We ran DFT (LDA) on scheelite ZrGeO4 and found that its second-order elastic constant C33 is 354 GPa, its second-order elastic constant C44 is 82.2 GPa and its second-order elastic constant C66 is 97.7 GPa.